Al2PAs in P3m1, (11-20) surface, 9.9 Å film | HSE06@PBE | theoretical E_gap: 2.35 eV
ZrHfS4 in No. 12, 2D slab, N = 2 layers | r2SCAN+D3(BJ) | theoretical E_gap: 1.47 eV
zinc blende SiGe(110) surface in No. 216, H-terminated 4.0 Å slab | LDA | theoretical E_gap: 2.06 eV [lab value: Si0.5Ge0.5 (alloy, amorphous): optical gap = 1.45 eV (film, hydrogenated a-Si,Ge:H, about 50 at.% Ge, glow discharge, Tauc plot)]
chalcopyrite SnBeP2 | BLYP | theoretical E_gap: 1.03 eV
SiO2 in No. 9 | HSE06@PBE | theoretical E_gap: 7.36 eV [lab value: SiO2 (amorphous, fused silica): band gap = 9.0 eV (298 K)]
Cu2ClBr(010) surface in No. 26, film 19.8 angstroms in thickness | PBE+D3(BJ) | theoretical E_gap: 0.87 eV
AlBeB, thin (110)-oriented layer, ~9 Å thick | PBEsol+D3 | theoretical E_gap: 0.00 eV
Zn2SeTe in No. 156 | PW91 | theoretical E_gap: 0.49 eV [lab value: ZnSe0.5Te0.5 (alloy, F-43m): band gap = 2.12 eV]